First-principles data

NaNb3N4 (P-3m1), (01-11) surface by r2SCAN meta-GGA => surface energy γ 1.4 J m-2
Nd3GdAl4O12 (Pm, No. 6), (121) slab by r2SCAN meta-GGA (remark: 4f levels left out) => CBM depth below vacuum (semi-local functional) 2.66 eV, ionization energy (IE) calculated with a semilocal XC functional 7.08 eV
sulvanite Cu3NbTe4 (P-43m, No. 215) by HSE06 hybrid DFT => calculated minimum direct energy gap 2.03 eV
NaCd3O4 (Cmmm, No. 65) by r2SCAN meta-GGA => net magnetization 0.1 Bohr magnetons per atom